Simulation summary

| formula | symmetry | case | functional | remark | result |
|---|---|---|---|---|---|
| Al2Cu | I4/mcm | freestanding (100) thin film (t = 0.8 nm), [001] transport at 300 K, 8-atomic-layer slab with two Al-terminated surfaces, each cleaved 1.09 Å above the underlying Al layer, from projections onto atom-centered spheres | DFT (r2SCAN) | - | relative contribution of atomic layer 5 from the top (aluminum) to the ballistic conductance 8.1 %; relative contribution of atomic layer 6 from the top (copper) to the ballistic conductance 23.5 % |
| CoSi2 | Fm-3m | freestanding (100) thin film (t = 1.24 nm), thickness 9 atomic layers, two Si-terminated surfaces, plus an ordered top-side O adlayer, areal density 7.1 at./nm², T = 300 K, I ∥ [011], resolved by atomic-sphere weights | DFT (r2SCAN) | magnetic here, unlike the bulk, perhaps spuriously | fraction of the ballistic conductance carried by the adsorbed O atoms 1.6 %; relative contribution of atomic layer 1 from the top (silicon) to the ballistic conductance 4.7 %; relative contribution of atomic layer 2 from the top (cobalt) to the ballistic conductance 10.5 %; relative contribution of atomic layer 3 from the top (silicon) to the ballistic conductance 3.3 %; relative contribution of atomic layer 4 from the top (cobalt) to the ballistic conductance 11.4 %; relative contribution of atomic layer 5 from the top (silicon) to the ballistic conductance 4.5 % |
| W | Im-3m | free-standing 4.94 nm thick (110) film, 22 atomic layers, 300 K, current along [1-1-1], by projection on atomic spheres | DFT (r2SCAN) | - | fraction of the ballistic conductance carried by layer 1 from the top 8.6 %; fraction of the ballistic conductance carried by layer 2 from the top 4.1 %; fraction of the ballistic conductance carried by layer 3 from the top 4.4 %; fraction of the ballistic conductance carried by layer 4 from the top 4.0 %; fraction of the ballistic conductance carried by layer 5 from the top 4.0 %; fraction of the ballistic conductance carried by layer 6 from the top 4.0 % |
| Ti | P63/mmc | free-standing 0.78 nm diameter [10-10] nanowire, 14 atoms per repeat, 300 K, current along the wire, by projection on atomic spheres | DFT (r2SCAN) | partly reconstructed from the ideal cut; a lower magnetic state may have been missed; magnetic here, unlike the bulk, perhaps spuriously; functionals differ widely on its moments | ballistic conductance fraction at undercoordinated sites 96.0 % |
| Cu2Al3 | P-3m1 | free-standing 0.5 nm thick (0001) film, 5 atomic layers, both faces Al-terminated and cut 0.95 Å above the next Cu layer, 300 K, current along [11-20], by projection on atomic spheres | DFT (r2SCAN) | - | relative contribution of atomic layer 1 from the top (aluminum) to the ballistic conductance 17.1 %; relative contribution of atomic layer 2 from the top (copper) to the ballistic conductance 29.0 %; relative contribution of atomic layer 3 from the top (aluminum) to the ballistic conductance 7.9 % |
| Al2Au | Fm-3m | freestanding (100) thin film (t = 0.8 nm), 5 atomic planes, both outermost planes Al, [011] transport at 300 K, from projections onto atom-centered spheres | DFT (r2SCAN) | - | relative contribution of atomic layer 1 from the top (aluminum) to the ballistic conductance 22.2 %; relative contribution of atomic layer 2 from the top (gold) to the ballistic conductance 21.2 %; relative contribution of atomic layer 3 from the top (aluminum) to the ballistic conductance 13.2 % |
| Rh | Fm-3m | freestanding (111) thin film (t = 3.95 nm), 18-layer slab at 300 K, current in the [10-1] direction, from site projections within atomic spheres | DFT (r2SCAN) | magnetic here, unlike the bulk, perhaps spuriously; functionals differ widely on its moments | fraction of the ballistic conductance carried by layer 1 from the top 6.2 %; fraction of the ballistic conductance carried by layer 2 from the top 5.9 %; fraction of the ballistic conductance carried by layer 3 from the top 5.2 %; fraction of the ballistic conductance carried by layer 4 from the top 5.4 %; fraction of the ballistic conductance carried by layer 5 from the top 5.5 %; fraction of the ballistic conductance carried by layer 6 from the top 5.5 % |